Simulation summary

formula & space group & case & theory & remark & result & experiment \\
\hline
ordered K0.5Na0.5TlI2 & P2/m, no. 10 & ε_[100] = +1.5%, uniaxial & LDA & - & elastic strain energy 0.324 meV/atom; stress along the uniaxial loading direction (positive for tension) 0.197 GPa & - \\
YBi3O4Se2 & Amm2, no. 38 & - & revTPSS & doubtful: it includes the strain energy of another functional's geometry & ΔEf -1.6 eV per atom & - \\
Pt2Mo-type MoNi2 & - & (001) plane strained biaxially by -4.5% & PET-OMAD-S (machine-learned potential) & - & elastic strain energy 71.62 meV/atom; mean in-plane stress σ∥ (positive = tensile) -21.16 GPa & - \\
cinnabar (HgS) & P3221 & -0.75% uniaxial strain along [0001] & DD-r²SCANH & - & theoretical minimum direct band gap 2.390 eV & unstrained HgS (hexagonal, P3121): band gap = 2.0 eV (300 K) \\